Simulation summary

A neutral Ca vacancy (site 2 of 2) in Ca8As5P (I-4) (28-atom cell) was studied in hybrid DFT (HSE06), where its mean density of states in a window of roughly ±0.4 eV centred on EF equals 0.055 states/eV per atom.
A S_Se center (6-fold site) in YSc6Se8 (#139) (substituted fraction x = 1/16) was studied in DFT-PBEsol, where its mean density of states in a window of roughly ±0.4 eV centred on EF equals 0.441 states/eV per atom.
A Pb_Ag center in Co2AgS4 (#141) (substituted fraction x = 1/4) was studied in AM05, where its mean density of states in a window of roughly ±0.4 eV centred on EF equals 0.402 states/eV per atom.
Al substituting for Pt (site 1 of 3) in Zr3Pt4 (R-3) (1 in 16) was studied in DFT-PBEsol, where its mean density of states in a window of roughly ±0.4 eV centred on EF equals 0.638 states/eV per atom.